Calculated properties

amorphous HfSiSrON (21.1 at.% Hf, 13.7 at.% Si, 4.3 at.% Sr, 34.7 at.% O and 26.2 at.% N) by DFT (r2SCAN) (remark: a learned potential made the glass) => static relative permittivity εr 15.5
amorphous tantalum aluminum oxide (Al/(Ta+Al) = 0.47) by r²SCAN with HSE06's shift (remark: a learned potential made the glass) => theoretical band gap energy by the Tauc method 4.89 eV, n at 633 nm 1.915
amorphous niobium hafnium yttrium zirconium oxide (Hf/(Nb+Hf+Y+Zr) = 0.26, Y/(Nb+Hf+Y+Zr) = 0.2, Zr/(Nb+Hf+Y+Zr) = 0.06) by DFT (r2SCAN) (remark: a learned potential made the glass) => static relative permittivity εr 21.0
amorphous As20Si7Se58.4S14.6 by hybrid DFT (HSE06) (remark: a learned potential made the glass) => theoretical band gap excluding tail states 2.35 eV
amorphous IGTO (Sn:Ga:In = 72:18:10) by r²SCAN+rVV10 (remark: a learned potential made the glass) => density (d) 6.442 g cm⁻³, modulus of elasticity 129 GPa, average cation coordination number 5.65, average bond length 2.053 Å, formation energy per atom -1.78 eV per atom
amorphous tin aluminum zinc oxide (Al/(Sn+Al+Zn) = 0.32, Zn/(Sn+Al+Zn) = 0.05) by r²SCAN+rVV10 (remark: a learned potential made the glass) => density (d) 5.713 g cm⁻³, modulus of elasticity 144 GPa, average cation coordination number 5.49, average bond length 1.998 Å, formation energy per atom -2.16 eV per atom
amorphous Ni-N-Si-W (22 at.% N, 9 at.% Si and 9 at.% W, balance Ni) by DFT (r2SCAN) (remark: a learned potential made the glass) => density (d) 8.633 g cm⁻³, average coordination number Z 9.65, average bond length 2.410 Å, formation energy per atom -0.0639 eV per atom
amorphous hafnium tungsten aluminum oxide (W/(Hf+W+Al) = 0.37, Al/(Hf+W+Al) = 0.19) by DFT (r2SCAN) (remark: a learned potential made the glass) => static relative permittivity εr 12.5